First-principles data

With DFT (PBE), we obtain for CdAlInTe4 [I-4] a calculated density of 5.151 g/cm^3, an average nearest-neighbour interatomic distance of 2.719 Å, a unit-cell edge length a of 6.279 Å, a c of 12.50 Å, an average distance d_avg from In to the 4 nearest atoms of 2.854 Å and an average distance d_avg from Al to the 4 nearest atoms of 2.660 Å.